At the G0W0 from HSE06 level, LiNbO3-type MnSnO₃ (start: HSE06) shows a band gap by G0W0 from HSE06 of 2.96 eV, a least direct gap within one spin by G0W0 from HSE06 of 3.07 eV, a splitting of the conduction edge between the spins by G0W0 from HSE06 of 0.00 eV and a splitting of the valence edge between the spins by G0W0 from HSE06 of 0.00 eV.
According to G0W0 from HSE06, NiTeO₄ [Pnc2] (start: HSE06) has a band gap by G0W0 from HSE06 of 3.17 eV, a least direct gap within one spin by G0W0 from HSE06 of 3.28 eV, a splitting of the conduction edge between the spins by G0W0 from HSE06 of 0.00 eV and a splitting of the valence edge between the spins by G0W0 from HSE06 of 0.00 eV.
At the G0W0 from HSE06 level, NiMnS2 [R-3m] (start: HSE06) shows a band gap by G0W0 from HSE06 of 2.11 eV, a least direct gap within one spin by G0W0 from HSE06 of 2.69 eV, a splitting of the conduction edge between the spins by G0W0 from HSE06 of 0.82 eV and a splitting of the valence edge between the spins by G0W0 from HSE06 of 0.25 eV.
At the G0W0 from HSE06 level, NaNiF2 [P4/mmm] (start: HSE06) shows a band gap by G0W0 from HSE06 of 2.92 eV, a least direct gap within one spin by G0W0 from HSE06 of 3.16 eV, a splitting of the conduction edge between the spins by G0W0 from HSE06 of 0.00 eV and a splitting of the valence edge between the spins by G0W0 from HSE06 of 0.00 eV.
At the G0W0 from HSE06 level, Co₂OCl₂ [P-3m1] (start: HSE06) shows a band gap by G0W0 from HSE06 of 4.83 eV, a least direct gap within one spin by G0W0 from HSE06 of 5.25 eV, a splitting of the conduction edge between the spins by G0W0 from HSE06 of 0.00 eV and a splitting of the valence edge between the spins by G0W0 from HSE06 of 0.00 eV.
At the G0W0 from HSE06 level, FeCrF₆ [R-3] (start: HSE06) shows a band gap by G0W0 from HSE06 of 5.99 eV, a least direct gap within one spin by G0W0 from HSE06 of 6.00 eV, a splitting of the conduction edge between the spins by G0W0 from HSE06 of 2.39 eV and a splitting of the valence edge between the spins by G0W0 from HSE06 of 1.68 eV.
According to G0W0 from HSE06, Zn₂FeO₃ [Cmc2₁] (start: HSE06) has a band gap by G0W0 from HSE06 of 1.32 eV, a least direct gap within one spin by G0W0 from HSE06 of 1.40 eV, a splitting of the conduction edge between the spins by G0W0 from HSE06 of 0.00 eV and a splitting of the valence edge between the spins by G0W0 from HSE06 of 0.00 eV.
At the G0W0 from HSE06 level, MnAl₂O₄ spinel [Fd-3m] (start: HSE06) shows a band gap by G0W0 from HSE06 of 6.03 eV, a least direct gap within one spin by G0W0 from HSE06 of 6.03 eV, a splitting of the conduction edge between the spins by G0W0 from HSE06 of 0.00 eV and a splitting of the valence edge between the spins by G0W0 from HSE06 of 0.00 eV.
At the G0W0 from HSE06 level, AgCoF3 [R-3c] (start: HSE06) shows a band gap by G0W0 from HSE06 of 4.53 eV, a least direct gap within one spin by G0W0 from HSE06 of 4.57 eV, a splitting of the conduction edge between the spins by G0W0 from HSE06 of 0.00 eV and a splitting of the valence edge between the spins by G0W0 from HSE06 of 0.00 eV.